First-principles data

According to r2SCAN, Fe6ZrYB4 (Pmmm, #47) has an elastic shear modulus of 103 GPa, a modulus of elasticity of 261 GPa, a Poisson ratio (ν) of 0.27, a crystal density of 6.98 g cm⁻³, a bulk modulus −V(∂P/∂V) of 189 GPa and a universal anisotropy index (5G_V/GR + KV/KR − 6) of 0.35.
According to r2SCAN, Sn12Pt4Sr (Im-3, #204) has a mean Sr Bader volume of 20.9 Å3, a mean Pt Bader volume of 25.5 Å3 and a mean Sn Bader volume of 25.3 Å3.
According to r2SCAN+U shifted to the HSE06 gap, V9O17 (P-1, #2) has a refractive index at 589 nm at 31° to the c axis of 2.06, a refractive index at 589 nm nearly normal to the ac plane of 2.73 and a principal refractive index at 589 nm (30° from a) of 2.85.
According to r2SCAN, Nb2Ni3Ge (P63/mmc) has a mean Nb Bader volume of 14.3 Å3, a mean Ni Bader volume of 12.2 Å3 and a mean Ge Bader volume of 14.4 Å3.
At the r2SCAN+rVV10 level, NpCsS3 (Pm-3m, #221) shows a minimum neptunium–sulfur bond distance d_min of 2.60 Å and a minimum cesium–sulfur bond distance d_min of 3.68 Å.
At the r2SCAN level, InMg3Y2 (Fmmm, #69) shows a plasma frequency of 3.55 eV, an rms band velocity at the Fermi level of 4.31 ×10⁵ m/s, a ρ0λ product of 18.0 ×10⁻¹⁶ Ω m², a minimum plasma energy ħω_p of 2.62 eV, a maximum Drude plasma frequency of 4.66 eV and a ρλ along the most favorable axis of 11.1 ×10⁻¹⁶ Ω m².
At the r2SCAN level, SrCo2Si2 (Fddd) (remark: metallic, and in good metals electrons carry most of the heat) shows a ratio of bulk modulus to shear modulus of 2.40, a speed of sound (longitudinal) of 5.53 km/s, a S-wave velocity VS of 2.86 km/s, an average sound velocity of 3.21 km/s, a Debye temperature TD of 371 K and a minimum lattice thermal conductivity κ_min of 0.95 W m-1 K-1.
According to r2SCAN+rVV10, Sn2SrTe3 (P-3m1, #164) has an E_f of -0.82 eV atom⁻¹.
At the r2SCAN level, V2YB6 (P6/mmm, #191) shows a L* value of 76, a CIELAB a* of 0.00, a yellowness (b*) of 2 and a metric chroma C*ab of 2.
At the r2SCAN+rVV10 level, C10H7Br2NO3S (P-1, #2) shows a N 2p electron count per atom (filled states) of 3.5, a centre of gravity of the occupied N 2p states with respect to the top of the valence band of -5.77 eV, a S 3p electron count per atom (filled states) of 3.7, a centre of gravity of the occupied S 3p states with respect to the top of the valence band of -3.76 eV, a Br 4p electron count per atom (filled states) of 4.9 and a centre of gravity of the occupied Br 4p states with respect to the top of the valence band of -2.63 eV.
At the r2SCAN level, MoZnBa2N4 (Pmmn, #59) shows an electron m* (∥ b) of 0.44 m_e, an electron effective mass along [100] of 0.73 m_e and a c-axis electron effective mass of 3.6 m_e.
At the r2SCAN level, Al16Ni3Y4 (P4/mmm, #123) shows a mean Y Bader volume of 15.5 Å3, a mean Ni Bader volume of 27.2 Å3 and a mean Al Bader volume of 16.1 Å3.
According to r2SCAN, Sc5Si2Sb (I4/mcm, #140) has an elastic shear modulus of 50.7 GPa, a modulus of elasticity of 127 GPa, a Poisson ratio (ν) of 0.25, a crystal density of 4.03 g cm⁻³, a bulk modulus −V(∂P/∂V) of 85.5 GPa and a universal anisotropy index (5G_V/GR + KV/KR − 6) of 0.50.
At the r2SCAN level, Cu2CeLi2S4 (C2/m, #12) shows a formation energy relative to the convex hull of 41 meV/atom, a cohesive energy of 4.23 eV atom⁻¹ and a crystal density of 3.99 g cm⁻³.
At the r2SCAN level, AlAu6Ba (R-3m, #166) shows a real dielectric function ε1(633 nm) of -4.8 and an absorptive part ε2 of the complex permittivity for 633 nm light of 22.
According to r2SCAN, IrMg2Ca8 (C2/m, #12) has a small-sphere absorption in water over the 400–700 nm range of 49 μm²/μm³ and a small-sphere absorption in water over the 700–1350 nm range of 6.6 μm²/μm³.